[HSE06] GeSb2Te4 (#160) (remark: doubtful: the step to a band edge, which was taken from another method's bands, may not hold here): calculated smallest direct gap = 0.317 eV
[r2SCAN] TiNbSi4 (Amm2): density of states within about 0.4 eV of the Fermi level = 0.371 states/eV per atom
[PBEsol] Be2MnCo (Fm-3m), (110) surface, 7.4 Å film: net moment = 0.85 μB per atom
[PBEsol] CoNi3Si8 (#65), substitutional silver on the nickel site (Ag_Ni) (site 1 of 2), 1 of 6 replaced: substitution energy = 3.48 eV